DFT results

crystal & system & functional & remark & ¹⁷O quadrupole coupling C_Q (eQV_zz/h) [MHz] \\
\hline
InGaZnO$_4$ in a low-density amorphous state at 5.53 g/cm³ & O atom (bonded to 1 In, 1 Ga and 1 Zn; 3.77 Å from the defect) at an O vacancy holding one H (charge +1; as H on metal; the missing O was bonded to 2 In, 1 Ga and 1 Zn; nearest metals Ga at 1.7 Å, Zn at 2.0 Å, In at 2.6 Å, In at 2.9 Å and Ga at 3.2 Å) & HSE06 on r²SCAN geometries & such values missed their lab check; a learned potential made the glass & 6.14 \\